Calculations on the reaction [Bi(C2O4)(H2O)6]⁺ + C2O4²⁻ ⇌ [Bi(C2O4)2(H2O)4]⁻ + 2 H2O in aqueous solution (ligand, in any protonation state: oxalate) with PBE0-D3(BJ)/SMD//B3LYP-D4 with 12 explicit outer waters (remark: the same calculation in ωB97M-V/SMD missed its lab check; the method's mean absolute error on like measurements is 3.3 log units) yield a log K for binding at 25 °C of 5.2. Calculations on the aqueous equilibrium [Hg(C2O4)(H2O)3] + C2O4²⁻ ⇌ [Hg(C2O4)2(H2O)2]²⁻ + H2O (ligand, in any protonation state: oxalate) with LC-ωPBE-D3(BJ)/SMD//B3LYP-D4 with no outer waters (remark: the same calculation in ωB97M-V/SMD missed its lab check; the method's mean absolute error on like measurements is 10.4 log units) yield a log K for binding at 25 °C of 8.4. Calculations on the aqueous equilibrium [Fe(C3H4N2)2(H2O)4]³⁺ + C3H4N2 ⇌ [Fe(C3H4N2)3(H2O)3]³⁺ + H2O (ligand, in any protonation state: imidazole) with ωB97M-V/SMD//B3LYP-D4 with 12 explicit outer waters (remark: this method missed its lab check; the method's mean absolute error on like measurements is 2.5 log units) yield a log K for binding at 25 °C of 1.4 and a standard free energy of reaction (ΔG°_r, 25 °C) of -8.0 kJ/mol. Calculations on the reaction [Ir(H2O)6]³⁺ + C6H4N3⁻ ⇌ [Ir(C6H5N3)(OH)(H2O)4]²⁺ + H2O in aqueous solution (ligand, in any protonation state: benzotriazole) with ωB97M-V/SMD//B3LYP-D4 with 12 explicit outer waters (remark: this method missed its lab check; the method's mean absolute error on like measurements is 2.5 log units) yield a log K for binding at 25 °C of 14.2 and a standard free energy of reaction (ΔG°_r, 25 °C) of -81.2 kJ/mol. With ωB97M-V/SMD//B3LYP-D4 with 12 explicit outer waters, we obtain for complex formation in water (C6H8N3O2⁻ + [Fe(H2O)6]³⁺ ⇌ [Fe(C6H9N3O2)(OH)(H2O)3]²⁺ + 2 H2O) (ligand, in any protonation state: L-histidinate) (remark: this method missed its lab check; the method's mean absolute error on like measurements is 2.5 log units) a log K for binding at 25 °C of 13.0 and a standard free energy of reaction (ΔG°_r, 25 °C) of -74.4 kJ/mol. Calculations on the reaction [Mn(H2O)6]³⁺ + NO3⁻ ⇌ [Mn(HNO3)(OH)(H2O)4]²⁺ + H2O in aqueous solution (ligand, in any protonation state: nitrate) with ωB97M-V/C-PCM//B3LYP-D4 with no outer waters (remark: the same calculation in ωB97M-V/SMD missed its lab check) yield a log K for binding at 25 °C of 10.8. With ωB97M-V/SMD//B3LYP-D4 with 12 explicit outer waters, we obtain for the reaction of [Cu(C3H4N2)2(H2O)3]²⁺ with C3H4N2 in water to give [Cu(C3H4N2)3(H2O)2]²⁺ and H2O (ligand, in any protonation state: imidazole) (remark: this method missed its lab check; the method's mean absolute error on like measurements is 2.5 log units) a log K for binding at 25 °C of 4.3 and a standard free energy of reaction (ΔG°_r, 25 °C) of -24.6 kJ/mol. Calculations on the reaction [Ga(H2O)6]³⁺ + C7H5N2⁻ ⇌ [Ga(C7H6N2)(OH)(H2O)4]²⁺ + H2O in aqueous solution (ligand, in any protonation state: benzimidazole) with r²SCAN-D4/SMD//B3LYP-D4 with 12 explicit outer waters (remark: the same calculation in ωB97M-V/SMD missed its lab check; the method's mean absolute error on like measurements is 2.9 log units) yield a log K for binding at 25 °C of 14.6. With r²SCAN-D4/SMD//B3LYP-D4 with no outer waters, we obtain for the reaction [Ga(H2O)6]³⁺ + C10H8N2 ⇌ [Ga(C10H8N2)(H2O)4]³⁺ + 2 H2O in aqueous solution (ligand, in any protonation state: 2,2′-bipyridine) (remark: the same calculation in ωB97M-V/SMD missed its lab check; the method's mean absolute error on like measurements is 10.1 log units) a log K for binding at 25 °C of 14.1. With PBE0-D3(BJ)/SMD//B3LYP-D4 with no outer waters, we obtain for the complexation of [Y(H2O)8]³⁺ by C2H4O7P2⁴⁻ in aqueous solution, forming [Y(C2H4O7P2)(H2O)4]⁻ and releasing 4 H2O (ligand, in any protonation state: 1-hydroxyethane-1,1-diphosphonate) (remark: the same calculation in ωB97M-V/SMD missed its lab check; the method's mean absolute error on like measurements is 10.0 log units) a log K for binding at 25 °C of 37.2. Calculations on the reaction [Hg(H2O)6]²⁺ + Br⁻ ⇌ [HgBr(H2O)4]⁺ + 2 H2O in aqueous solution with LC-ωPBE-D3(BJ)/SMD//B3LYP-D4 with no outer waters (remark: the same calculation in ωB97M-V/SMD missed its lab check; the method's mean absolute error on like measurements is 10.4 log units) yield a log K for binding at 25 °C of 19.4. With PBE0-D3(BJ)/SMD//B3LYP-D4 with no outer waters, we obtain for the aqueous-phase ligand substitution [Co(H2O)6]²⁺ + C5H7NO4²⁻ → [Co(C5H7NO4)(H2O)3] + 3 H2O (ligand, in any protonation state: L-glutamate) (remark: the same calculation in ωB97M-V/SMD missed its lab check; the method's mean absolute error on like measurements is 10.0 log units) a log K for binding at 25 °C of 21.2. With PBE0-D3(BJ)/SMD//B3LYP-D4 with 12 explicit outer waters, we obtain for the binding of Br⁻ to [Fe(H2O)6]²⁺ in aqueous solution to form [FeBr(H2O)5]⁺ and H2O (remark: the same calculation in ωB97M-V/SMD missed its lab check; the method's mean absolute error on like measurements is 3.3 log units) a log K for binding at 25 °C of 1.1. Calculations on the aqueous equilibrium [CuBr(H2O)4]⁺ + Br⁻ ⇌ [CuBr2(H2O)3] + H2O with LC-ωPBE-D3(BJ)/SMD//B3LYP-D4 with no outer waters (remark: the same calculation in ωB97M-V/SMD missed its lab check; the method's mean absolute error on like measurements is 10.4 log units) yield a log K for binding at 25 °C of 7.2. Calculations on [Y(H2O)8]³⁺(aq) + Br⁻(aq) ⇌ [YBr(H2O)7]²⁺(aq) + H2O with ωB97M-V/SMD//B3LYP-D4 with 12 explicit outer waters plus a DLPNO-CCSD(T) correction found without them (remark: the same calculation in ωB97M-V/SMD missed its lab check; the method's mean absolute error on like measurements is 2.3 log units; a species may have a lower form) yield a log K for binding at 25 °C of -1.1. Calculations on the aqueous equilibrium [Ce(H3SiO4)(H2O)7]²⁺ + H3SiO4⁻ ⇌ [Ce(H3SiO4)2(H2O)6]⁺ + H2O (ligand, in any protonation state: silicate) with LC-ωPBE-D3(BJ)/SMD//B3LYP-D4 with no outer waters (remark: the same calculation in ωB97M-V/SMD missed its lab check; the method's mean absolute error on like measurements is 10.4 log units) yield a log K for binding at 25 °C of 9.5.